Calculated properties

Task: estimate the DFT (PBEsol) result for Vac_Si^0 in yttrium palladium silicide YPd2Si (space group P63/mmc) (supercell size: 32 atoms).
Answer: DOS near E_F (about ±0.4 eV) 0.525 states/eV per atom

Task: estimate the rVV10 result for Sb_Se (site 2 of 2) in 4Hb-TaSe2 (1 out of 32) (remark: doubtful: the cells may differ in a second way, such as a distortion that only some of them made, so their differences needn't come from the stated change).
Answer: DOS near E_F (about ±0.4 eV) 0.597 states/eV per atom

Task: estimate the MGGAC result for intermetallic BaSrCa2Pt (space group P2/m).
Answer: DOS near E_F (about ±0.4 eV) 0.679 states/eV per atom

Q: What does r2SCAN+rVV10 give for D019 MoCo3?
A: The DOS near E_F (about ±0.4 eV) is 0.710 states/eV per atom, the spin polarization P close to the Fermi level is 1.02 % and the highest spin moment of any atom is 0.825 μB.

Q: What does HSE06 hybrid DFT give for a neutral N-on-C antisite in Zr3TaC2N2 (space group R-3m) (32-atom cell)?
A: The DOS near E_F (about ±0.4 eV) is 0.254 states/eV per atom.

Q: What does r2SCAN+SOC give for a neutral Ag vacancy in Au9Ag2Sn (space group P4/mmm) (24-atom cell)?
A: The DOS near E_F (about ±0.4 eV) is 0.350 states/eV per atom.

Q: What does r2SCAN meta-GGA give for Vac_Pt^0 (site 2 of 3) in lanthanum platinum aluminum germanide La2Pt4AlGe3 (space group P-4m2) (supercell size: 30 atoms) (remark: doubtful: the cell may not be fully relaxed)?
A: The DOS near E_F (about ±0.4 eV) is 0.517 states/eV per atom.

Task: estimate the r2SCAN+SOC result for intermetallic SrAuAg (space group Pnma) (remark: doubtful).
Answer: DOS near E_F (about ±0.4 eV) 0.355 states/eV per atom